| formula | system | method | remark | result |
|---|---|---|---|---|
| surface reaction MoO2F2_ads → MoOF2_ads + O_ads on Mo(110) with 23.2 × 10¹⁴ cm⁻² of preadsorbed B | 1.12 nm² cell | harmonic transition-state theory on RPBE//rev-vdW-DF2 | may be too fast, as any rise to the separated fragments isn't counted | log10 k_fwd (s⁻¹) at 200 °C 6.3; log10 k_fwd (s⁻¹) at 300 °C 7.4; log10 k_fwd (s⁻¹) at 400 °C 8.2; log10 of the fraction of gas-phase collisions with the surface that lead to reaction at 300 °C -4.6 |
| the reaction Ru(CH2CHCHCH2)(PhEt)* → Ru(PhEt)* + CH2CHCHCH2* on Ru(0001) precovered with 1.3 PhEt per nm² | 1.59 nm² cell, PhEt: ethylbenzene | harmonic transition-state theory on r2SCAN+rVV10//rev-vdW-DF2 | the same calculation in rev-vdW-DF2 missed its lab check on clean surfaces' barriers; an adsorbate's ring lies on the surface, and has nearly left its metal; the barrier may be far too high, as the path may not begin at the reactant's lowest pose; DFT didn't follow the whole path; may be too fast, as any rise to the separated fragments isn't counted | log10 k_fwd (s⁻¹) at 200 °C 7.6; log10 k_fwd (s⁻¹) at 300 °C 8.4; log10 k_fwd (s⁻¹) at 400 °C 9.0 |